First-principles data

Ge2STe (space group Cm) by PBE -> volume per atom 24.6 A^3/atom
In₃P₂As(100) surface (space group I4̄m2, #119), film thickness 8.5 Å by PBEsol+D3 (remark: doubtful: it includes the strain energy of another functional's geometry) -> surface formation energy 0.78 J/m2
1T-PtSe2 (space group P-3m1), sheet, 1 layer by PBE+D3(BJ) -> ionization potential 5.65 eV
Mn₃Sn intermetallic (space group P6₃/mmc, #194), (0001) surface plane, film thickness 6.4 Å by PBEsol -> D(E) averaged from about 0.2 eV below to about 0.2 eV above EF 1.312 states/eV per atom, spin polarization around the Fermi energy -4.41 %, maximum site-projected spin moment 2.353 μ_B